Formula, Case, Method, Remark, "Al 2p3/2 core-level binding energy (CLBE, from the surface's pre-adsorption vacuum level, aligned to one measured peak) [eV]"
bare a-Al₂O₃, "surface Al atom (bonded to 3 O, and to Cl of the adsorbate; 0.2 Å below the adsorbate-free surface's top heavy atom) beside reacted HfCl4 (split into Cl3Hf (on Al and O) and Cl (on Al)), surface coverage 0.90 nm⁻²", r2SCAN ΔSCF on r2SCAN+rVV10 geometries, "its lab check passed, but had no case like this; one small patch, and a learned potential made the glass; its calibration, in a metal, may not carry over; other products may be lower", 80.55